First-principles data

## Ag$_3$SnF$_7$ (R3m)
HSE06 results
computed min. direct gap: 2.683 eV
median energy of optical transitions: 11.57 eV

## C$_{14}$H$_{14}$N$_4$O$_4$ (P$\bar{1}$), +1.5% biaxial strain parallel to (001)
rVV10 results
computed min. direct gap: 1.630 eV